Relaxed structures from a DFT study of the reaction InMe3 → InMe2* + Me* (dissociative adsorption) on bare Cu2O(111)

They can include metastable forms, forms that only their symmetry keeps from distorting, and reference structures, such as a clean host or a free molecule. Many lattices were held, and may come from another functional. Learned potentials proposed many of the starting structures, and made any amorphous part.

A slab (3 C, 64 Cu, 9 H, 1 In and 32 O atoms), relaxed in r2SCAN+rVV10 with the first 48 atoms held:
109
Lattice="11.9648 0 0 -5.9824 10.3618 0 0 0 27.5" pbc="T T F"
O 3.5 1.739 6
O 9.482 1.739 6
O 0.509 6.92 6
O 6.491 6.92 6
Cu -1.04 2.603 6.627
Cu 4.942 2.603 6.627
Cu -4.031 7.784 6.627
Cu 1.951 7.784 6.627
Cu 3.378 0.077 6.687
Cu 9.361 0.077 6.687
Cu 2.124 2.662 6.716
Cu 8.107 2.662 6.716
Cu 0.387 5.258 6.687
Cu 6.369 5.258 6.687
Cu -0.867 7.843 6.716
Cu 5.116 7.843 6.716
O 0.505 3.472 7.111
O 6.487 3.472 7.111
O -2.486 8.653 7.111
O 3.496 8.653 7.111
Cu -2.011 4.684 7.224
Cu 3.971 4.684 7.224
Cu -5.002 9.865 7.224
Cu 0.98 9.865 7.224
O -0.15 0.395 8.472
O 5.833 0.395 8.472
O -3.141 5.576 8.472
O 2.841 5.576 8.472
Cu 0.05 3.676 8.914
Cu 6.032 3.676 8.914
Cu -2.941 8.857 8.914
Cu 3.041 8.857 8.914
Cu 1.334 1.229 9.211
Cu 4.325 1.218 9.158
Cu 7.316 1.229 9.211
Cu 10.307 1.218 9.158
Cu -1.658 6.41 9.211
Cu 1.334 6.399 9.158
Cu 4.325 6.41 9.211
Cu 7.316 6.399 9.158
Cu 2.772 3.872 9.252
Cu 8.754 3.872 9.252
Cu -0.219 9.053 9.252
Cu 5.763 9.053 9.252
O 2.842 2.11 9.836
O 8.824 2.11 9.836
O -0.149 7.291 9.836
O 5.833 7.291 9.836
O -0.231 3.777 10.742
O 5.762 3.852 10.745
O -3.237 8.942 10.746
O 2.718 8.997 10.732
Cu 1.28 4.728 11.27
Cu -4.753 9.856 11.297
Cu -1.738 9.878 11.31
Cu -0.25 2.055 11.431
Cu 5.76 2.132 11.436
Cu -1.722 4.618 11.439
Cu 4.287 4.735 11.418
Cu -3.19 7.225 11.45
Cu 2.759 7.287 11.447
Cu 1.253 9.934 11.375
Cu 7.269 4.676 11.463
Cu 4.226 9.816 11.452
Cu 2.854 1.834 11.661
Cu 8.786 1.968 11.666
Cu -0.185 6.997 11.671
Cu 5.833 7.288 11.674
O 11.717 0.325 12.088
O 5.711 0.4 12.055
O -3.179 5.507 12.139
O 2.774 5.553 12.075
Cu 2.428 4.255 13.403
Cu -0.363 9.42 13.386
O 2.983 1.42 13.479
O 8.697 1.845 13.5
O -0.138 6.505 13.48
O 5.841 7.29 13.523
Cu 7.184 2.917 13.605
Cu 5.785 5.447 13.676
Cu -5.416 10.08 13.694
Cu 8.573 0.022 13.767
Cu 4.292 2.666 13.799
Cu 4.199 8.098 13.774
Cu 10.38 2.513 13.864
Cu 0.005 4.716 13.939
Cu 1.25 7.67 13.852
Cu 1.416 2.215 14.04
Cu 8.652 5.208 13.984
Cu -1.584 7.484 14.087
Cu -4.482 7.886 14.1
Cu -2.944 10.035 14.07
O 5.671 3.727 14.358
O 2.613 8.697 14.405
O -0.043 3.051 14.649
O -2.924 8.412 14.857
C 8.553 4.931 15.863
H 8.484 3.86 16.119
H 5.973 1.02 16.243
H 7.718 5.504 16.304
H 7.647 1.582 16.423
H -2.518 5.29 16.391
In 5.966 3.693 16.505
H 5.387 6.318 16.558
C 6.631 1.685 16.81
H 3.904 5.384 16.837
C 4.959 5.476 17.106
H 6.609 1.403 17.863
H 5.047 5.654 18.177

A slab (3 C, 64 Cu, 9 H, 1 In and 32 O atoms), relaxed in r2SCAN+rVV10 with the first 48 atoms held:
109
Lattice="11.9648 0 0 -5.9824 10.3618 0 0 0 27.5" pbc="T T F"
O 3.5 1.739 6
O 9.482 1.739 6
O 0.509 6.92 6
O 6.491 6.92 6
Cu -1.04 2.603 6.627
Cu 4.942 2.603 6.627
Cu -4.031 7.784 6.627
Cu 1.951 7.784 6.627
Cu 3.378 0.077 6.687
Cu 9.361 0.077 6.687
Cu 2.124 2.662 6.716
Cu 8.107 2.662 6.716
Cu 0.387 5.258 6.687
Cu 6.369 5.258 6.687
Cu -0.867 7.843 6.716
Cu 5.116 7.843 6.716
O 0.505 3.472 7.111
O 6.487 3.472 7.111
O -2.486 8.653 7.111
O 3.496 8.653 7.111
Cu -2.011 4.684 7.224
Cu 3.971 4.684 7.224
Cu -5.002 9.865 7.224
Cu 0.98 9.865 7.224
O -0.15 0.395 8.472
O 5.833 0.395 8.472
O -3.141 5.576 8.472
O 2.841 5.576 8.472
Cu 0.05 3.676 8.914
Cu 6.032 3.676 8.914
Cu -2.941 8.857 8.914
Cu 3.041 8.857 8.914
Cu 1.334 1.229 9.211
Cu 4.325 1.218 9.158
Cu 7.316 1.229 9.211
Cu 10.307 1.218 9.158
Cu -1.658 6.41 9.211
Cu 1.334 6.399 9.158
Cu 4.325 6.41 9.211
Cu 7.316 6.399 9.158
Cu 2.772 3.872 9.252
Cu 8.754 3.872 9.252
Cu -0.219 9.053 9.252
Cu 5.763 9.053 9.252
O 2.842 2.11 9.836
O 8.824 2.11 9.836
O -0.149 7.291 9.836
O 5.833 7.291 9.836
O 5.729 3.726 10.744
O -0.254 3.816 10.738
O -3.224 8.992 10.745
O 2.758 8.978 10.739
Cu 4.233 4.672 11.29
Cu 7.232 4.678 11.278
Cu 4.265 9.93 11.274
Cu -0.222 2.101 11.444
Cu -1.732 4.718 11.407
Cu 1.25 4.667 11.432
Cu -3.228 7.268 11.428
Cu 2.765 7.261 11.446
Cu -4.694 9.896 11.403
Cu 5.765 2.01 11.455
Cu -1.715 9.806 11.479
Cu 1.265 9.796 11.461
Cu 8.791 1.841 11.672
Cu 2.825 2.006 11.675
Cu 5.779 6.957 11.651
Cu -0.166 7.164 11.665
O -0.212 0.367 12.079
O 2.768 5.525 12.078
O 8.699 5.541 12.064
O 5.774 0.297 12.162
Cu 8.464 4.216 13.392
O 5.834 6.445 13.449
Cu 5.465 9.366 13.359
O 8.855 1.4 13.491
O 2.79 1.862 13.522
O -0.225 7.066 13.498
Cu 3.328 4.55 13.606
Cu -1.819 8.023 13.591
Cu 2.696 0.022 13.689
Cu 10.256 2.569 13.815
Cu 1.248 2.846 13.779
Cu -0.29 5.243 13.75
Cu 7.181 7.636 13.822
Cu 1.436 7.78 13.861
Cu 3.034 9.972 13.933
Cu 5.888 4.695 14.037
Cu 4.357 7.387 14.016
Cu -0.403 10.304 13.995
Cu 7.343 2.256 14.108
Cu 4.411 2.491 14.125
O -0.307 3.553 14.37
O -3.39 8.668 14.393
O 2.973 8.317 14.656
O 5.943 3.094 14.873
C -0.604 9.977 15.861
H -0.639 8.894 16.071
H 4.479 0.132 16.24
H -1.46 6.495 16.194
H -3.118 5.901 16.422
H 6.21 0.004 16.462
H 1.982 0.756 16.48
In -3.119 8.587 16.541
C -2.368 6.605 16.793
H -5.252 10.094 17.219
C -4.183 10.314 17.197
H -2.147 6.38 17.837
H 2.124 0.267 18.189

A slab (3 C, 64 Cu, 9 H, 1 In and 32 O atoms), relaxed in r2SCAN+rVV10 with the first 48 atoms held:
109
Lattice="11.9648 0 0 -5.9824 10.3618 0 0 0 27.5" pbc="T T F"
O 3.5 1.739 6
O 9.482 1.739 6
O 0.509 6.92 6
O 6.491 6.92 6
Cu -1.04 2.603 6.627
Cu 4.942 2.603 6.627
Cu -4.031 7.784 6.627
Cu 1.951 7.784 6.627
Cu 3.378 0.077 6.687
Cu 9.361 0.077 6.687
Cu 2.124 2.662 6.716
Cu 8.107 2.662 6.716
Cu 0.387 5.258 6.687
Cu 6.369 5.258 6.687
Cu -0.867 7.843 6.716
Cu 5.116 7.843 6.716
O 0.505 3.472 7.111
O 6.487 3.472 7.111
O -2.486 8.653 7.111
O 3.496 8.653 7.111
Cu -2.011 4.684 7.224
Cu 3.971 4.684 7.224
Cu -5.002 9.865 7.224
Cu 0.98 9.865 7.224
O -0.15 0.395 8.472
O 5.833 0.395 8.472
O -3.141 5.576 8.472
O 2.842 5.576 8.472
Cu 0.05 3.676 8.914
Cu 6.032 3.676 8.914
Cu -2.941 8.857 8.914
Cu 3.041 8.857 8.914
Cu 1.334 1.229 9.211
Cu 4.325 1.218 9.158
Cu 7.316 1.229 9.211
Cu 10.308 1.218 9.158
Cu -1.658 6.41 9.211
Cu 1.334 6.399 9.158
Cu 4.325 6.41 9.211
Cu 7.316 6.399 9.158
Cu 2.772 3.872 9.252
Cu 8.754 3.872 9.252
Cu -0.219 9.053 9.252
Cu 5.763 9.053 9.252
O 2.842 2.11 9.836
O 8.824 2.11 9.836
O -0.149 7.291 9.836
O 5.833 7.291 9.836
O -0.28 3.868 10.739
O 2.735 8.954 10.747
O -3.299 9.098 10.724
O 5.811 3.706 10.756
Cu 1.305 4.665 11.313
Cu 7.25 4.737 11.31
Cu 4.24 9.916 11.272
Cu -1.761 4.776 11.388
Cu 2.806 7.218 11.393
Cu -3.277 7.384 11.421
Cu -4.771 9.987 11.411
Cu 5.785 1.999 11.486
Cu -0.298 2.168 11.477
Cu 4.331 4.56 11.454
Cu 1.243 9.782 11.462
Cu -1.779 9.874 11.466
Cu 8.76 1.837 11.663
Cu 2.741 2.196 11.666
Cu 5.703 7.035 11.653
Cu -0.334 7.228 11.666
O 2.844 5.481 12.023
O -3.257 5.657 12.048
O 11.67 0.435 12.106
O 5.747 0.273 12.161
O 8.783 1.46 13.489
O 2.617 2.289 13.503
Cu 8.456 4.438 13.475
O 5.651 6.769 13.489
O -0.58 7.191 13.5
Cu 5.185 9.672 13.542
Cu 2.558 0.436 13.628
Cu 1.834 5.512 13.623
Cu -2.09 8.267 13.63
Cu 4.347 2.839 13.849
Cu 6.984 7.989 13.809
Cu 10.119 2.677 13.893
Cu 1.018 3.14 13.861
Cu 5.944 4.996 13.923
Cu -0.568 5.4 13.939
Cu 5.431 0.099 14.001
Cu 7.302 2.426 14.013
Cu 4.097 7.608 14.034
Cu 1.087 7.818 13.989
Cu 2.768 10.048 13.989
O -3.619 9.084 14.343
O 5.9 3.346 14.64
O -0.544 3.716 14.576
O 2.632 8.398 14.716
C -0.865 10.284 15.87
H 4.233 0.525 16.142
H -0.984 9.229 16.169
H 1.823 1.422 16.301
H -1.98 6.972 16.424
H 5.934 0.317 16.488
In -3.519 9.177 16.504
H 0.361 0.489 16.683
H -3.667 6.494 16.713
C 1.416 0.627 16.931
C -2.882 7.199 16.999
H 1.506 0.911 17.979
H -2.673 7.093 18.064

A slab (3 C, 64 Cu, 9 H, 1 In and 32 O atoms), relaxed in r2SCAN+rVV10 with the first 48 atoms held:
109
Lattice="11.9648 0 0 -5.9824 10.3618 0 0 0 25" pbc="T T F"
O 3.5 1.739 6
O 9.482 1.739 6
O 0.509 6.92 6
O 6.491 6.92 6
Cu -1.04 2.603 6.627
Cu 4.942 2.603 6.627
Cu -4.031 7.784 6.627
Cu 1.951 7.784 6.627
Cu 3.378 0.077 6.687
Cu 9.361 0.077 6.687
Cu 2.124 2.662 6.716
Cu 8.107 2.662 6.716
Cu 0.387 5.258 6.687
Cu 6.369 5.258 6.687
Cu -0.867 7.843 6.716
Cu 5.116 7.843 6.716
O 0.505 3.472 7.111
O 6.487 3.472 7.111
O -2.486 8.653 7.111
O 3.496 8.653 7.111
Cu -2.011 4.684 7.224
Cu 3.971 4.684 7.224
Cu -5.002 9.865 7.224
Cu 0.98 9.865 7.224
O -0.15 0.395 8.472
O 5.833 0.395 8.472
O -3.141 5.576 8.472
O 2.842 5.576 8.472
Cu 0.05 3.676 8.914
Cu 6.032 3.676 8.914
Cu -2.941 8.857 8.914
Cu 3.041 8.857 8.914
Cu 1.334 1.229 9.211
Cu 4.325 1.218 9.158
Cu 7.316 1.229 9.211
Cu 10.308 1.218 9.158
Cu -1.658 6.41 9.211
Cu 1.334 6.399 9.158
Cu 4.325 6.41 9.211
Cu 7.316 6.399 9.158
Cu 2.772 3.872 9.252
Cu 8.754 3.872 9.252
Cu -0.219 9.053 9.252
Cu 5.763 9.053 9.252
O 2.842 2.11 9.836
O 8.824 2.11 9.836
O -0.149 7.291 9.836
O 5.833 7.291 9.836
O -0.274 3.894 10.736
O 2.73 8.945 10.745
O -3.292 9.103 10.725
O 5.797 3.698 10.754
Cu 1.316 4.682 11.304
Cu 7.245 4.715 11.317
Cu 4.225 9.914 11.287
Cu -1.764 4.784 11.386
Cu 2.808 7.211 11.394
Cu -3.291 7.38 11.409
Cu -4.774 9.994 11.394
Cu 5.779 1.987 11.471
Cu -0.297 2.19 11.457
Cu 4.321 4.553 11.461
Cu 1.244 9.776 11.468
Cu -1.765 9.866 11.469
Cu 8.762 1.852 11.664
Cu 2.695 2.167 11.663
Cu 5.747 7.043 11.661
Cu -0.339 7.244 11.664
O 2.849 5.482 12.049
O 8.698 5.65 12.041
O 11.659 0.455 12.071
O 5.754 0.273 12.186
O 8.785 1.496 13.492
O 2.528 2.254 13.497
Cu 8.465 4.485 13.519
O 5.72 6.76 13.498
O -0.572 7.218 13.499
Cu 5.276 9.68 13.53
Cu 1.804 5.46 13.628
Cu -2.136 8.205 13.621
Cu 2.423 0.419 13.703
Cu 4.265 2.82 13.806
Cu 10.105 2.711 13.929
Cu 0.957 3.128 13.909
Cu 5.936 4.97 13.907
Cu 1.126 7.819 13.916
Cu 7.037 7.987 13.862
Cu 2.805 10.068 13.94
Cu 5.528 0.195 14.038
Cu 7.281 2.438 13.992
Cu -0.587 5.432 13.969
Cu 4.163 7.617 13.998
O -3.573 9.078 14.396
O 5.829 3.304 14.586
O -0.578 3.758 14.628
O 2.674 8.402 14.631
H 4.374 0.617 15.461
H -0.69 9.291 15.463
C -1.068 10.178 16.007
H -3.585 6.484 16.429
H -1.823 6.714 16.378
H 1.616 1.165 16.647
In -3.037 9.153 16.63
H 5.625 0.21 16.729
C -2.745 7.021 16.882
H -5.524 10.221 16.98
C 1.455 0.242 17.212
H -2.679 6.726 17.931
H 1.496 0.477 18.277

A slab (3 C, 64 Cu, 9 H, 1 In and 32 O atoms), relaxed in r2SCAN+rVV10 with the first 48 atoms held:
109
Lattice="11.9648 0 0 -5.9824 10.3618 0 0 0 25" pbc="T T F"
O 3.5 1.739 6
O 9.482 1.739 6
O 0.509 6.92 6
O 6.491 6.92 6
Cu -1.04 2.603 6.627
Cu 4.942 2.603 6.627
Cu -4.031 7.784 6.627
Cu 1.951 7.784 6.627
Cu 3.378 0.077 6.687
Cu 9.361 0.077 6.687
Cu 2.124 2.662 6.716
Cu 8.107 2.662 6.716
Cu 0.387 5.258 6.687
Cu 6.369 5.258 6.687
Cu -0.867 7.843 6.716
Cu 5.116 7.843 6.716
O 0.505 3.472 7.111
O 6.487 3.472 7.111
O -2.486 8.653 7.111
O 3.496 8.653 7.111
Cu -2.011 4.684 7.224
Cu 3.971 4.684 7.224
Cu -5.002 9.865 7.224
Cu 0.98 9.865 7.224
O -0.15 0.395 8.472
O 5.833 0.395 8.472
O -3.141 5.576 8.472
O 2.842 5.576 8.472
Cu 0.05 3.676 8.914
Cu 6.032 3.676 8.914
Cu -2.941 8.857 8.914
Cu 3.041 8.857 8.914
Cu 1.334 1.229 9.211
Cu 4.325 1.218 9.158
Cu 7.316 1.229 9.211
Cu 10.308 1.218 9.158
Cu -1.658 6.41 9.211
Cu 1.334 6.399 9.158
Cu 4.325 6.41 9.211
Cu 7.316 6.399 9.158
Cu 2.772 3.872 9.252
Cu 8.754 3.872 9.252
Cu -0.219 9.053 9.252
Cu 5.763 9.053 9.252
O 2.842 2.11 9.836
O 8.824 2.11 9.836
O -0.149 7.291 9.836
O 5.833 7.291 9.836
O -0.273 3.871 10.74
O 2.731 8.951 10.745
O -3.294 9.09 10.727
O 5.802 3.704 10.754
Cu 1.312 4.671 11.31
Cu 7.247 4.726 11.314
Cu 4.237 9.914 11.272
Cu -1.758 4.775 11.383
Cu 2.806 7.215 11.39
Cu -3.276 7.378 11.43
Cu -4.769 9.978 11.406
Cu 5.778 1.996 11.479
Cu -0.291 2.167 11.466
Cu 4.326 4.562 11.457
Cu 1.24 9.781 11.458
Cu -1.774 9.867 11.469
Cu 8.763 1.839 11.665
Cu 2.741 2.187 11.665
Cu 5.725 7.038 11.657
Cu -0.34 7.208 11.665
O 2.846 5.484 12.038
O -3.259 5.646 12.046
O 11.672 0.433 12.094
O 5.748 0.273 12.162
O 8.785 1.447 13.488
O 2.622 2.269 13.502
Cu 8.496 4.421 13.475
O 5.688 6.77 13.493
O -0.577 7.145 13.498
Cu 5.203 9.663 13.528
Cu 2.57 0.419 13.639
Cu 1.829 5.462 13.636
Cu -2.071 8.247 13.631
Cu 4.348 2.83 13.848
Cu 7.015 7.991 13.83
Cu 10.127 2.645 13.918
Cu 1.021 3.103 13.887
Cu 5.964 4.992 13.918
Cu -0.571 5.354 13.947
Cu 5.481 0.072 14.006
Cu 7.307 2.42 14.008
Cu 4.123 7.599 14.023
Cu 1.092 7.784 13.967
Cu 2.775 10.028 13.97
O -3.582 9.076 14.371
O 5.904 3.34 14.63
O -0.536 3.678 14.609
O 2.64 8.371 14.683
C -0.765 10.213 15.877
H -0.924 9.155 16.145
H 4.371 0.487 16.196
H 2.01 1.475 16.324
H -2.04 6.892 16.442
H 6.068 0.182 16.486
In -3.427 9.206 16.528
H 0.528 0.608 16.784
H -3.736 6.549 16.846
C 1.6 0.701 16.978
C -2.889 7.207 17.055
H 1.753 0.986 18.019
H -2.626 7.129 18.111

A slab (3 C, 64 Cu, 9 H, 1 In and 32 O atoms), relaxed in r2SCAN+rVV10 with the first 48 atoms held:
109
Lattice="11.9648 0 0 -5.9824 10.3618 0 0 0 25" pbc="T T F"
O 3.5 1.739 6
O 9.482 1.739 6
O 0.509 6.92 6
O 6.491 6.92 6
Cu -1.04 2.603 6.627
Cu 4.942 2.603 6.627
Cu -4.031 7.784 6.627
Cu 1.951 7.784 6.627
Cu 3.378 0.077 6.687
Cu 9.361 0.077 6.687
Cu 2.124 2.662 6.716
Cu 8.107 2.662 6.716
Cu 0.387 5.258 6.687
Cu 6.369 5.258 6.687
Cu -0.867 7.843 6.716
Cu 5.116 7.843 6.716
O 0.505 3.472 7.111
O 6.487 3.472 7.111
O -2.486 8.653 7.111
O 3.496 8.653 7.111
Cu -2.011 4.684 7.224
Cu 3.971 4.684 7.224
Cu -5.002 9.865 7.224
Cu 0.98 9.865 7.224
O -0.15 0.395 8.472
O 5.833 0.395 8.472
O -3.141 5.576 8.472
O 2.841 5.576 8.472
Cu 0.05 3.676 8.914
Cu 6.032 3.676 8.914
Cu -2.941 8.857 8.914
Cu 3.041 8.857 8.914
Cu 1.334 1.229 9.211
Cu 4.325 1.218 9.158
Cu 7.316 1.229 9.211
Cu 10.307 1.218 9.158
Cu -1.658 6.41 9.211
Cu 1.334 6.399 9.158
Cu 4.325 6.41 9.211
Cu 7.316 6.399 9.158
Cu 2.772 3.872 9.252
Cu 8.754 3.872 9.252
Cu -0.219 9.053 9.252
Cu 5.763 9.053 9.252
O 2.842 2.11 9.836
O 8.824 2.11 9.836
O -0.149 7.291 9.836
O 5.833 7.291 9.836
O 5.763 3.853 10.74
O 2.777 8.979 10.746
O -3.291 9.079 10.727
O -0.263 3.672 10.757
Cu 1.252 4.623 11.284
Cu -1.712 4.67 11.335
Cu 7.259 4.778 11.333
Cu 1.262 9.904 11.292
Cu 5.756 2.139 11.441
Cu 2.794 7.242 11.4
Cu -3.238 7.358 11.414
Cu -1.781 9.936 11.377
Cu -0.274 1.975 11.541
Cu 4.26 4.668 11.462
Cu 4.275 9.765 11.531
Cu -4.773 9.883 11.508
Cu 8.748 1.81 11.66
Cu 2.746 2.168 11.66
Cu -0.345 7.046 11.659
Cu 5.762 7.162 11.662
O 5.731 0.391 12.015
O 2.721 5.511 12.047
O -3.172 5.614 11.998
O 11.694 0.281 12.331
Cu 8.706 4.367 13.417
Cu 0.003 9.528 13.425
O 8.626 1.357 13.467
O 2.677 2.236 13.499
O -0.578 6.719 13.486
O 5.794 7.051 13.498
Cu 2.771 0.399 13.643
Cu -4.66 8.108 13.63
Cu 1.849 5.081 13.675
Cu 4.34 2.99 13.774
Cu 5.97 5.234 13.791
Cu 4.096 7.72 13.821
Cu -1.87 7.969 13.834
Cu 7.247 2.512 13.867
Cu 2.459 9.908 13.866
Cu 10.045 2.426 14.003
Cu 1.015 2.824 14.023
Cu -0.591 4.962 14.044
Cu 1.022 7.465 14.021
Cu 11.587 0.009 14.202
O -3.233 9.06 14.336
O 5.916 3.557 14.45
O 2.533 8.241 14.579
O -0.555 3.315 14.773
H 9.974 0.41 15.785
C 4.985 10.36 16.033
In -4.502 9.573 16.17
H 6.159 7.19 16.347
H 3.444 1.082 16.5
H 1.862 1.896 16.458
H 4.782 9.402 16.523
H 7.893 6.926 16.633
H 11.383 0.711 16.758
C 2.41 1.034 16.848
C 7.043 7.575 16.859
H 2.401 1.075 17.94
H 6.867 7.565 17.936

A slab (3 C, 64 Cu, 9 H, 1 In and 32 O atoms), relaxed in r2SCAN+rVV10 with the first 48 atoms held:
109
Lattice="11.9648 0 0 -5.9824 10.3618 0 0 0 25" pbc="T T F"
O 3.5 1.739 6
O 9.482 1.739 6
O 0.509 6.92 6
O 6.491 6.92 6
Cu -1.04 2.603 6.627
Cu 4.942 2.603 6.627
Cu -4.031 7.784 6.627
Cu 1.951 7.784 6.627
Cu 3.378 0.077 6.687
Cu 9.361 0.077 6.687
Cu 2.124 2.662 6.716
Cu 8.107 2.662 6.716
Cu 0.387 5.258 6.687
Cu 6.369 5.258 6.687
Cu -0.867 7.843 6.716
Cu 5.116 7.843 6.716
O 0.505 3.472 7.111
O 6.487 3.472 7.111
O -2.486 8.653 7.111
O 3.496 8.653 7.111
Cu -2.011 4.684 7.224
Cu 3.971 4.684 7.224
Cu -5.002 9.865 7.224
Cu 0.98 9.865 7.224
O -0.15 0.395 8.472
O 5.833 0.395 8.472
O -3.141 5.576 8.472
O 2.841 5.576 8.472
Cu 0.05 3.676 8.914
Cu 6.032 3.676 8.914
Cu -2.941 8.857 8.914
Cu 3.041 8.857 8.914
Cu 1.334 1.229 9.211
Cu 4.325 1.218 9.158
Cu 7.316 1.229 9.211
Cu 10.307 1.218 9.158
Cu -1.658 6.41 9.211
Cu 1.334 6.399 9.158
Cu 4.325 6.41 9.211
Cu 7.316 6.399 9.158
Cu 2.772 3.872 9.252
Cu 8.754 3.872 9.252
Cu -0.219 9.053 9.252
Cu 5.763 9.053 9.252
O 2.842 2.11 9.836
O 8.824 2.11 9.836
O -0.149 7.291 9.836
O 5.833 7.291 9.836
O -0.278 3.794 10.738
O 5.799 3.897 10.744
O 2.724 9.028 10.734
O -3.217 8.853 10.762
Cu 1.254 4.709 11.274
Cu -4.715 9.811 11.302
Cu -1.748 9.834 11.333
Cu 1.245 9.963 11.343
Cu -0.261 2.061 11.401
Cu 5.773 2.171 11.42
Cu 4.299 4.76 11.392
Cu 2.758 7.317 11.441
Cu 4.244 9.829 11.449
Cu -1.756 4.596 11.533
Cu 7.298 4.69 11.514
Cu -3.175 7.156 11.547
Cu 2.916 1.872 11.667
Cu 8.784 1.97 11.661
Cu -0.185 7 11.662
Cu 5.826 7.341 11.662
O 11.753 0.329 12.048
O 5.688 0.426 12.003
O 2.76 5.567 12.013
O 8.775 5.462 12.339
Cu 2.5 4.335 13.414
Cu -0.192 9.541 13.421
O 3.075 1.537 13.5
O 8.687 1.839 13.492
O -0.131 6.542 13.47
O 5.817 7.401 13.502
Cu 7.185 2.904 13.622
Cu 5.726 5.563 13.646
Cu -5.346 10.251 13.688
Cu 8.503 0.024 13.799
Cu 10.374 2.526 13.836
Cu 4.381 2.778 13.842
Cu 4.158 8.156 13.782
Cu 0.043 4.731 13.866
Cu 1.253 7.684 13.888
Cu 1.474 2.284 14.024
Cu -1.552 7.61 14.001
Cu -4.492 8 14.032
Cu -2.902 10.142 14.055
Cu 8.896 5.181 14.209
O 5.759 3.858 14.328
O 2.588 8.716 14.479
O -0.032 3.066 14.585
O -2.92 8.491 14.776
H -1.473 5.621 15.803
C -2.462 5.195 16.045
In 7.041 4.362 16.159
H 8.431 2.035 16.406
H 6.612 7.039 16.447
H 6.691 1.691 16.529
H -2.246 4.247 16.549
H 5.045 6.197 16.491
C 7.488 2.37 16.845
H -2.898 5.909 16.756
C 6.081 6.168 16.839
H 7.57 2.342 17.934
H 6.089 6.211 17.93

A slab (3 C, 64 Cu, 9 H, 1 In and 32 O atoms), relaxed in r2SCAN+rVV10 with the first 48 atoms held:
109
Lattice="11.9648 0 0 -5.9824 10.3618 0 0 0 25" pbc="T T F"
O 3.5 1.739 6
O 9.482 1.739 6
O 0.509 6.92 6
O 6.491 6.92 6
Cu -1.04 2.603 6.627
Cu 4.942 2.603 6.627
Cu -4.031 7.784 6.627
Cu 1.951 7.784 6.627
Cu 3.378 0.077 6.687
Cu 9.361 0.077 6.687
Cu 2.124 2.662 6.716
Cu 8.107 2.662 6.716
Cu 0.387 5.258 6.687
Cu 6.369 5.258 6.687
Cu -0.867 7.843 6.716
Cu 5.116 7.843 6.716
O 0.505 3.472 7.111
O 6.487 3.472 7.111
O -2.486 8.653 7.111
O 3.496 8.653 7.111
Cu -2.011 4.684 7.224
Cu 3.971 4.684 7.224
Cu -5.002 9.865 7.224
Cu 0.98 9.865 7.224
O -0.15 0.395 8.472
O 5.833 0.395 8.472
O -3.141 5.576 8.472
O 2.842 5.576 8.472
Cu 0.05 3.676 8.914
Cu 6.032 3.676 8.914
Cu -2.941 8.857 8.914
Cu 3.041 8.857 8.914
Cu 1.334 1.229 9.211
Cu 4.325 1.218 9.158
Cu 7.316 1.229 9.211
Cu 10.308 1.218 9.158
Cu -1.658 6.41 9.211
Cu 1.334 6.399 9.158
Cu 4.325 6.41 9.211
Cu 7.316 6.399 9.158
Cu 2.772 3.872 9.252
Cu 8.754 3.872 9.252
Cu -0.219 9.053 9.252
Cu 5.763 9.053 9.252
O 2.842 2.11 9.836
O 8.824 2.11 9.836
O -0.149 7.291 9.836
O 5.833 7.291 9.836
O -0.275 3.896 10.735
O 2.737 8.941 10.746
O -3.289 9.101 10.726
O 5.793 3.696 10.753
Cu 1.315 4.684 11.302
Cu 7.243 4.712 11.312
Cu 4.228 9.91 11.291
Cu -0.298 2.19 11.45
Cu -1.765 4.786 11.387
Cu 2.812 7.207 11.396
Cu -3.29 7.379 11.412
Cu -4.77 9.992 11.395
Cu 5.781 1.985 11.471
Cu 4.316 4.549 11.46
Cu 1.249 9.769 11.466
Cu -1.76 9.861 11.469
Cu 8.763 1.854 11.664
Cu 2.685 2.158 11.663
Cu 5.754 7.044 11.662
Cu -0.338 7.242 11.664
O 8.694 5.648 12.039
O 11.661 0.456 12.067
O 2.847 5.48 12.054
O 5.76 0.269 12.181
O 8.781 1.492 13.491
O 2.508 2.238 13.497
Cu 8.457 4.478 13.514
O 5.739 6.75 13.497
O -0.562 7.215 13.5
Cu 5.303 9.677 13.53
Cu 1.798 5.435 13.63
Cu -2.126 8.204 13.625
Cu 2.403 0.406 13.722
Cu 4.243 2.813 13.8
Cu 10.096 2.708 13.93
Cu 0.941 3.115 13.912
Cu 5.936 4.958 13.904
Cu 1.143 7.811 13.907
Cu 7.052 7.976 13.877
Cu 2.816 10.062 13.933
Cu 5.574 0.162 14.034
Cu 7.27 2.429 13.984
Cu -0.59 5.43 13.972
Cu 4.185 7.613 13.992
O -3.561 9.068 14.417
O 5.812 3.289 14.574
O -0.589 3.756 14.631
O 2.693 8.395 14.619
H 4.4 0.583 15.448
H -0.666 9.256 15.459
C -1.026 10.156 15.993
H -1.838 6.68 16.296
H -3.583 6.459 16.549
In -2.995 9.134 16.646
H 5.671 0.192 16.709
H 1.654 1.146 16.729
C -2.698 7.003 16.893
H -5.47 10.2 17.103
C 1.519 0.219 17.293
H -2.512 6.728 17.934
H 1.609 0.446 18.357
